crystal, space group, system, functional, remark, result
tantalum diboride, #191, In hopping between interstitial positions, PBEsol on r2SCAN geometries, not checked against measurements, "migration energy in the (001) plane 2.38 eV; upper bound on the migration barrier for three-dimensional diffusion 4.97 eV; formation energy of the highest transition state for In migration, referenced to bulk In 15.00 eV; relative energy of the true interstitial configuration, referenced to the most stable configuration with the atom on a host site 0.70 eV; E_m for the direct interstitial mechanism, solute never residing on a host site 4.29 eV"
amorphous Ga-Zn oxide (Ga:Zn = 2:1), -, "Zn atom (bonded to 4 O; 3.98 Å from the defect) at interstitial H (charge -1; as a hydroxyl; nearest metals Ga at 2.4 Å, Ga at 2.5 Å, Ga at 2.6 Å, Ga at 2.8 Å and Zn at 3.0 Å)", HSE06 on r2SCAN geometries, such values missed their lab check; a learned potential made the glass; metals trap two of the electrons; includes a lasting rearrangement of the glass, ⁶⁷Zn quadrupole coupling C_Q (eQV_zz/h) -27.0 MHz
tungsten, #223, "S bound to a monovacancy, most stable of the nonequivalent W vacancy sites, S neighboring 8 W", r2SCAN meta-GGA, -, nearest S–W separation 2.45 Å; S offset from the nearest ideal W position 0.70 Å
Nb_2 on a bare (110)-oriented rutile TiO2 substrate, -, "lowest-energy structure found, unreacted with the surface", DFT (PBEsol), the same calculation in r2SCAN+rVV10 missed its lab check; rests on an intact structure that is metastable against reacting with the surface; the program warned about an electronic state; its magnetic state differs between methods; depends on the slab's thickness, cluster binding energy per atom with respect to atoms in vacuum (> 0 if bound) 5.96 eV